the study of a defect (r2SCAN, against HSE06's band edges) predicts that a Zn substitutional on Al in ordered Ga0.75Al0.25P (space group I-42m, tetragonal) has a ΔH_f of the defect at E_F = E_VBM + E_g/2 in its most favorable growth limit of -0.03 eV.

r2SCAN gives the (221) surface of alpha′-Ag3In (space group Pm-3m) a surface energy σ of 0.83 J m⁻².

r2SCAN gives CaHf3N4(01-18) surface (space group R-3m, rhombohedral) (remark: on (01−18), O next to Hf, H to N) a final-state energy for H2O dissociation onto adjacent sites (r2SCAN) of -1.29 eV.

r2SCAN+rVV10 gives the (10-17) surface of TaSe7F48 (space group R-3) a surface energy σ of 0.07 J m⁻².

r2SCAN predicts that Ti2VNi12Al (space group P-6m2, hexagonal) has a shear elastic modulus of 108 GPa and an elastic modulus of 277 GPa.

r2SCAN+rVV10 gives LaInO (space group P4/nmm, tetragonal) a mean atomic volume of 23.5 Å³ per atom.

r2SCAN predicts that Nb2Cu3Ga(11-20) surface (space group P63/mmc, hexagonal) has a surface energy σ of 2.03 J m⁻².

r2SCAN predicts that NaCuSe2 (space group P21/c, monoclinic) has a mean atomic volume of 23.5 Å³ per atom.

PBEsol predicts that ordered FeGe0.5Si0.5 (space group P4/mmm, tetragonal) has a calculated energy band gap of 0.00 eV.

r2SCAN+rVV10 gives Ag8Hg3Sn4NbSe16 (space group P1, triclinic) (remark: the magnetic order is undecided) a largest atomic magnetic moment of 0.43 Bohr magnetons, a μ_0M of 0.01 T and an energy advantage of parallel spin alignment over the best alternative arrangement of 1 meV per magnetic atom.

r2SCAN gives Re2FeGe (space group I-4m2, tetragonal) a magnetic moment of 0.68 μB/atom.

r2SCAN predicts that SrSc2O4 (space group Pnma, orthorhombic) has a crystallographic density D_x of 4.60 g/cm3, an energy relative to the most stable decomposition products of -41 meV atom⁻¹ and a cohesive energy of 6.67 eV atom⁻¹. Experiment gives it a density of 4.59 g/cm³.

PBEsol predicts that Nd3Cu4Ge4(114) surface (space group Immm, orthorhombic) has a surface energy σ of 1.31 J m⁻².

r2SCAN gives Sc4CN(101) surface (space group C2/m, monoclinic) a vacuum work function of 2.79 eV.

RPBE gives MgGa2SiAs4(102) surface (space group I-42m, tetragonal) (remark: on (102), N next to Si, H to As) a RPBE energy barrier for dissociative chemisorption of NH3(g) of 0.14 eV, a ΔE‡(NH3* dissociation, RPBE) of 1.05 eV, an E_TS for NH3 dissociation in RPBE of 0.138 eV and a DFT-RPBE energy of side-by-side NH3 dissociation products of -0.51 eV.

r2SCAN gives Mg3Ta2O8 (space group C2/c, monoclinic) a mean atomic volume of 12.3 Å³ per atom.